Calculations on Li substituting for Ta in Ta2GaC MAX phase in P63/mmc (1 in 16) with r²SCAN+SOC (remark: doubtful: it includes the strain energy of another functional's geometry) yield a substitution energy of 1.01 eV.
With HSE06, we obtain for Na2AlScTeSe3 in C2/m a ρ of 4.220 g cm⁻³, a mean NN distance of 2.748 Å, an a-axis lattice constant of 13.69 Å, a unit-cell parameter b of 7.801 Å, a unit-cell edge length c of 8.415 Å and a lattice parameter β (conventional cell) of 122.3 degrees.
With PET-OMat-S (machine-learned potential), we obtain for Co8Ir4NiPt in C2 a cell volume per atom of 12.3 Å³/atom.
With PBEsol+SOC, we obtain for TaTe4 in P4/mcc a computed occupied-unoccupied gap of 0.000 eV.
With LDA, we obtain for a neutral In-on-Te antisite (site 2 of 3) in Ba2InTe4 in P21/m (28-atom cell) (remark: doubtful) a DOS near E_F (about ±0.4 eV) of 0.191 states/eV per atom.
Calculations on NpRh3 in R-3m with r²SCAN yield a magnetic moment of 0.51 μB per atom.
Calculations on the (110) surface of Co4Fe in I4/m (8.8 Å film) with r²SCAN yield an E_vac − E_F of 4.16 eV.
With HSE06, we obtain for the (11-20) surface of Ga2LaSi2 in P-3m1 (12.8 Å film) a computed energy gap of 0.00 eV.
With GGA-PBEsol, we obtain for AsPSr2Zn in Cmc21 a speed of sound (shear waves, polycrystal) of 2.591 km s⁻¹ and a Debye temperature (elastic) of 291.4 K.
Calculations on a 2D slab of NiO8Re2 in P-3m1 (2 layers) with rMS-RPBEl yield a max. atomic spin moment m_s of 1.679 Bohr magnetons.
With TASK, we obtain for Te_Cl in Cl6ReTl2 in Fm-3m (1 in 24) (remark: not the ground state) a net spin magnetic moment per cell of 11.01 Bohr magnetons and a max. atomic spin moment m_s of 2.715 Bohr magnetons.
Calculations on the (010) surface of HgISbTe in Cm (4.2 Å film) with TASK yield a computed minimum direct energy gap of 2.560 eV.
With LDA, we obtain for A15 GaNb3 a DOS near E_F (about ±0.4 eV) of 1.279 states/eV per atom.
With r²SCAN, we obtain for Sr substituting for La (next to 3 S and 3 Se) in La8AsSe4S3 in R-3m (1 in 16) a substitution energy of 0.11 eV.
With GGA-PBEsol, we obtain for Ag6HgInMg4 in P2/m an incompressibility of 81 GPa.
With HSE06, we obtain for the (001) surface of TlTaF6 in Fm-3m (9.4 Å film) a computed minimum direct energy gap of 6.996 eV.